Formula, Case, Functional, Remark, ¹⁷O quadrupolar coupling constant C_Q [MHz], EFG asymmetry parameter η
amorphous In-Zn-O with In:Zn = 2:1, "O atom (neighbours Zn at 2.02 Å (which has 3 O), In at 2.16 Å (5 O), In at 2.20 Å (6 O), In at 2.24 Å (6 O); 3.2 Å from the defect) at interstitial H (charge -1; as H on metal; nearest metals Zn at 1.6 Å, Zn at 1.7 Å, In at 2.9 Å, In at 3.3 Å and Zn at 3.6 Å)", r2SCAN, such values missed their lab check; a learned potential made the glass; usually not the lowest form at this charge; includes a lasting rearrangement of the glass, -1.91, 0.67
amorphous In-Ga-O with In:Ga = 1:5, "O atom (bonded to 3 Ga; 2.77 Å from the defect) at an O vacancy holding one H (charge -1; as H on metal; the missing O was bonded to 3 Ga; nearest metals Ga at 1.7 Å, Ga at 1.8 Å, Ga at 2.2 Å, In at 3.2 Å and Ga at 3.4 Å)", r2SCAN, "such values missed their lab check; a learned potential made the glass; metals trap two of the electrons, and in HSE06 such forms are almost never as stable as charge +1", 6.83, 0.13